Mg2CdZnSe4 [I-42m] / r2SCAN and r2SCAN+rVV10 (remark: signs depend on the cell's orientation) / lattice contribution to the linear electro-optic coefficient r63 0.29 pm/V / lattice contribution to the linear electro-optic coefficient r41 0.08 pm/V
YBiSe3 [R3m, #160] / r2SCAN and r2SCAN+rVV10 (remark: signs depend on the cell's orientation) / lattice contribution to the linear electro-optic coefficient r33 9.46 pm/V / lattice contribution to the linear electro-optic coefficient r22 -5.91 pm/V / lattice contribution to the linear electro-optic coefficient r51 -5.30 pm/V / lattice contribution to the linear electro-optic coefficient r13 1.34 pm/V